Simulation summary

compound; symmetry; theory; equilibrium crystal shape (ECS) elongation; equilibrium crystal shape (ECS) flatness; dominant facet family's share of the equilibrium crystal shape (ECS) area [%]; weighted surface energy γ̄ (Wulff shape) [J/m²]; energy of formation of a 5 nm nanocrystal [eV atom⁻¹]; Wadell sphericity of the Wulff polyhedron
MgS2O7; P-1, No. 2; r2SCAN; 1.38; 1.29; 37; 0.35; -1.751; 0.837